Simulation summary

formula & space group & method & shear modulus [GPa] & modulus of elasticity in tension [GPa] \\
\hline
LiPbCl3 & R3c, #161 & r2SCAN+rVV10 & 11 & 28 \\
PtVO4 & Cmmm & r2SCAN+U & 113 & 297 \\
Ti2VIn & Fm-3m & r2SCAN & 45 & 118 \\
Sr2Rh2Si & C2/c, #15 & r2SCAN & 24 & 62 \\
LaCuOS & P4/nmm & r2SCAN & 44 & 115 \\
monocalcium aluminate & P21/m, #11 & r2SCAN+rVV10 & 102 & 256 \\
niobium phosphide & P-6m2, #187 & r2SCAN & 119 & 296 \\
RhAg8 & I4/mmm & r2SCAN & 33 & 89 \\
CrIn4 & Im-3m, #229 & r2SCAN & 35 & 85 \\
Cs2Li2SiO4 & P-1 & r2SCAN & 22 & 57 \\
ErCo3Ga2 & P6/mmm & r2SCAN & 62 & 162 \\
FeSbTe & P21/c, #14 & r2SCAN & 63 & 145 \\